DFT results

Formula; Space group; System; Method; Result
CuCaSbTe3; P2_1/m; 121Sb Mössbauer spectrum; r2SCAN+rVV10; "δ(Sb) relative to InSb -6.98 mm/s; Sb quadrupole coupling constant 2.83 mm/s; main component Vzz of the EFG tensor at Sb -6.46 ×10²¹ V/m²; electric field gradient asymmetry η at the antimony nucleus 0.64"
GaPtMn2; P4/mmm; -; DFT (r2SCAN); "volume scaling exponent of the magnetic moment 0.58; bulk modulus −V(∂P/∂V) 135 GPa"
RbHgPdCl5; C2/c; -; r2SCAN+rVV10; atomic volume 28.1 Å³ per atom
CoFeP; Pnma; -; hybrid DFT (HSE06); computed VBM–CBM gap 0.00 eV